crystal  space group  theory  mixing energy relative to LaY₂O₄I and LaSb₂O₄I in the P4/mmm structure [meV per atom]
La₂YSb₃O₈I₂  #107  DFT-HSE06  -31.51